{"compound": "ordered In₀.₇₅Al₀.₂₅As", "space_group": "P-43m", "system": "Nb dopant on an In site (Nb_{In}), an ordered alloy", "method": "r²SCAN+rVV10 with HSE06 band edges", "remark": "a further charge may be stable", "minimum stable charge state [e]": 0.00}
{"compound": "ordered In₀.₂₅Al₀.₇₅P", "space_group": "P-43m", "system": "Ni dopant on an In site (Ni_{In}), an ordered alloy", "method": "HSE", "remark": "a charge may not be stable; this method missed its lab check", "minimum stable charge state [e]": -2}
{"compound": "tellurantimony (Sb₂Te₃)", "system": "Nb dopant on a Sb site (Nb_{Sb})", "method": "r²SCAN+rVV10 with HSE06 band edges", "remark": "a further charge may be stable; this method missed its lab check", "minimum stable charge state [e]": 0.00}
{"compound": "alpha-GeSe", "space_group": "Pnma", "system": "Cd on Ge's site", "method": "DD-RSH-CAM", "remark": "a charge may not be stable", "minimum stable charge state [e]": -2}
{"compound": "MgAl2O4 spinel", "space_group": "Fd-3m", "system": "Hf on Mg's site", "method": "DD-RSH-CAM", "minimum stable charge state [e]": -2}
{"compound": "ordered In₀.₂₅Al₀.₇₅As", "space_group": "P-43m", "system": "C dopant on an Al site (C_{Al}), an ordered alloy", "method": "r²SCAN with HSE06 band edges", "remark": "a charge may not be stable; this method missed its lab check", "minimum stable charge state [e]": -2}
{"compound": "HfZrO4", "space_group": "P-1", "system": "interstitial Pd, an ordered alloy", "method": "r²SCAN with HSE06 band edges", "remark": "a lower state may be missing; a charge may not be stable; the carriers may be the host's own", "minimum stable charge state [e]": -3}
{"compound": "stibnite Sb₂S₃", "space_group": "Pnma", "system": "W dopant on a Sb site (W_{Sb}), on the 4c site with 5 S neighbours at a mean 2.70 Å", "method": "DD-RSH-CAM", "remark": "the carriers may be the host's own", "minimum stable charge state [e]": -2}
{"compound": "Si2CN4", "space_group": "Aea2", "system": "Rh on C's site", "method": "HSE", "remark": "the carriers may be the host's own; a charge may not be stable", "minimum stable charge state [e]": -3}
{"compound": "ordered inverse spinel Zn₂SnO₄", "space_group": "P4₁22", "system": "Cu at an interstitial site (Cuᵢ)", "method": "r²SCAN with HSE06 band edges", "remark": "a lower state may be missing", "minimum stable charge state [e]": 0.00}
{"compound": "ordered Mg₀.₇₅Cd₀.₂₅Te", "space_group": "P-43m", "system": "Pb dopant on a Cd site (Pb_{Cd}), an ordered alloy", "method": "r²SCAN+rVV10 with HSE06 band edges", "minimum stable charge state [e]": 0.00}
{"compound": "zinc blende CdTe", "system": "Mo at an interstitial site (Moᵢ)", "method": "DD-RSH-CAM", "remark": "a lower state may be missing; a further charge may be stable; this method missed its lab check", "minimum stable charge state [e]": 0.00}
{"compound": "Y₃Al₅O₁₂ garnet", "system": "Fe dopant on an Y site (Fe_{Y})", "method": "r²SCAN with HSE06 band edges", "remark": "a further charge may be stable; a charge may not be stable; the carriers may be the host's own; this method missed its lab check", "minimum stable charge state [e]": -2}
{"compound": "hafnon (HfSiO₄)", "system": "Ti at an interstitial site (Tiᵢ)", "method": "DD-RSH-CAM", "remark": "a lower state may be missing; a charge may not be stable; the carriers may be the host's own; a further charge may be stable; this method missed its lab check", "minimum stable charge state [e]": -3}
{"compound": "alpha-quartz GeO2", "space_group": "P3121", "system": "interstitial Au", "method": "r²SCAN with HSE06 band edges", "remark": "a lower state may be missing", "minimum stable charge state [e]": -1}
{"compound": "3R-MoS2", "space_group": "R3m", "system": "Sc on Mo's site", "method": "HSE", "remark": "a charge may not be stable; not checked against measurements", "minimum stable charge state [e]": -3}